Simulation summary

Ir6CrTi (P-6m2, no. 187) was studied in DFT-PBEsol, where its wavenumber of the lowest-lying optical phonon at the Brillouin zone centre (negative if imaginary) equals 90.74 cm^-1.

Within rVV10, C6H7NTe3 (P21/m, no. 11) is found to have a wavenumber of the lowest-lying optical phonon at the Brillouin zone centre (negative if imaginary) of -38.45 cm^-1.

Within HSE06+D3(BJ), Ti2SiAsTe2 (P-4m2) is found to have a wavenumber of the lowest-lying optical phonon at the Brillouin zone centre (negative if imaginary) of 84.95 cm^-1.

Within DFT-PBEsol, SnIn2P (P63/mmc, no. 194) is found to have a wavenumber of the lowest-lying optical phonon at the Brillouin zone centre (negative if imaginary) of 36.48 cm^-1.

NaMg2Zn2Bi3 (R-3m) was studied in PET-MAD-S 1.6 (machine-learned potential), where its wavenumber of the lowest-lying optical phonon at the Brillouin zone centre (negative if imaginary) equals 30.28 cm^-1.

Mn4FePtNi4 (P4/m) was studied in r2SCAN+rVV10, where its wavenumber of the lowest-lying optical phonon at the Brillouin zone centre (negative if imaginary) equals 93.08 cm^-1.

NiTiSi2 (P4/mmm, no. 123) was studied in DFT-PBEsol, where its wavenumber of the lowest-lying optical phonon at the Brillouin zone centre (negative if imaginary) equals 61.76 cm^-1.

Pt6Se (R-3m, no. 166) was studied in GFN1-xTB (tight binding), where its wavenumber of the lowest-lying optical phonon at the Brillouin zone centre (negative if imaginary) equals -48.51 cm^-1.

Al8Cu3CoRu4 (Amm2, no. 38) was studied in PET-OMat-S (machine-learned potential), where its wavenumber of the lowest-lying optical phonon at the Brillouin zone centre (negative if imaginary) equals 92.98 cm^-1.

AlAgMg2Se4 (I-42m, no. 121) was studied in MACE-MPA-0+D3(BJ) (machine-learned potential), where its wavenumber of the lowest-lying optical phonon at the Brillouin zone centre (negative if imaginary) equals 36.46 cm^-1.

Within PET-MAD-S 1.6 (machine-learned potential), Cs2La2Bi2S (I4/mmm) is found to have a wavenumber of the lowest-lying optical phonon at the Brillouin zone centre (negative if imaginary) of 22.75 cm^-1.

ZnSn2PbS4 (P2/m, no. 10) was studied in PET-OMat-S (machine-learned potential), where its wavenumber of the lowest-lying optical phonon at the Brillouin zone centre (negative if imaginary) equals -120.8 cm^-1.

Al3Cu2CoTiScLi (Pm, no. 6) was studied in PET-OMat-S (machine-learned potential), where its wavenumber of the lowest-lying optical phonon at the Brillouin zone centre (negative if imaginary) equals 124.4 cm^-1.

Within MACE-MPA-0 (machine-learned potential), Mg5SnSTeSe4 (Cm) is found to have a wavenumber of the lowest-lying optical phonon at the Brillouin zone centre (negative if imaginary) of -36.22 cm^-1.

Pt5Cr (P4/mmm, no. 123) was studied in DFT-PBEsol, where its wavenumber of the lowest-lying optical phonon at the Brillouin zone centre (negative if imaginary) equals 52.80 cm^-1.

Within MACE-MPA-0 (machine-learned potential), Mn2Fe3Ni2 (I4mm) is found to have a wavenumber of the lowest-lying optical phonon at the Brillouin zone centre (negative if imaginary) of 90.59 cm^-1.